DFT results

HSE gives rhombohedral Cu₃NbS₃Se (R3m) a theoretical largest gap near EF of 2.471 eV and a theoretical E_LUMO − E_HOMO of 2.471 eV.
HSE predicts that a N-for-O substitution in rhombohedral NaBa₃BiO₆ (R3̄c) (site fraction 1/24) has a theoretical largest gap near EF of 2.486 eV, a theoretical E_LUMO − E_HOMO of 2.486 eV, a total spin moment per cell of 1 μB and a largest on-site spin moment of 0.782 μB.
HSE gives Ga substituting for Ge (site 4 of 5) in Ge15Si (Fmm2) (1 in 30) a theoretical largest gap near EF of 0.662 eV and a theoretical E_LUMO − E_HOMO of 0.000 eV.
evGW0@r2SCAN gives monoclinic YAlGe₂O₇ (C2) a theoretical largest gap near EF of 6.486 eV and a theoretical E_LUMO − E_HOMO of 6.486 eV.
HSE predicts that a Cd-for-Li substitution in tetragonal Li₂CuAsS₄ (I4̄2m) (site fraction 1/8) has a theoretical largest gap near EF of 1.512 eV and a theoretical E_LUMO − E_HOMO of 0.000 eV.
r²SCAN gives a neutral N-site vacancy in c-trizirconium tetranitride (I4̄3d) (28 atoms/cell) a theoretical largest gap near EF of 0.648 eV and a theoretical E_LUMO − E_HOMO of 0.000 eV. In experiments on undoped Zr3N4 (cubic (c-Zr3N4), I-43d), the band gap is 1.6 eV.
HSE predicts that a sheet of HfSn2S3Se3 has a theoretical largest gap near EF of 1.294 eV and a theoretical E_LUMO − E_HOMO of 1.294 eV.
LDA gives a S-for-O substitution (next to 2 Bi) in rhombohedral Bi₆MoO₁₂ (R3̄) (dopant: S, 4.17%) a theoretical largest gap near EF of 1.984 eV and a theoretical E_LUMO − E_HOMO of 1.984 eV.
r²SCAN gives a C-for-N substitution in tetragonal SrTaNO₂ (I4cm) (site fraction 1/8) a theoretical largest gap near EF of 0.879 eV and a theoretical E_LUMO − E_HOMO of 0.479 eV. In the lab, undoped SrTaNO2 (I4/mcm) shows an optical gap of 2.1 eV (powder, diffuse reflectance onset).
r2SCAN+rVV10 gives a Ta-for-Ge substitution in rhombohedral GeBi₂Te₄ (R3̄m) (site fraction 1/4) a theoretical largest gap near EF of 0.496 eV and a theoretical E_LUMO − E_HOMO of 0.000 eV. When undoped GeBi2Te4 (R-3m) is measured, the band gap is 0.2 eV (0 K).
HSE gives a neutral K-site vacancy (12-fold site) in rhombohedral KIO₃ (potassium iodate) (R3) (40 atoms/cell) a theoretical largest gap near EF of 3.897 eV and a theoretical E_LUMO − E_HOMO of 0.000 eV. In the lab, undoped KIO3 (P1) shows an optical gap of 4.02 eV (single crystal, 298 K, optical absorption edge).
HSE predicts that neutral Li at an interstitial site in trigonal La₂Y₃LuO₉ (P3m1) (45 atoms/cell) (remark: doubtful: the moment doesn't fit the electron count, so bands are partly filled on this k-mesh) has a theoretical largest gap near EF of 4.549 eV, a theoretical E_LUMO − E_HOMO of 0.000 eV, a total spin moment per cell of 0.500 μB and a largest on-site spin moment of 0.041 μB.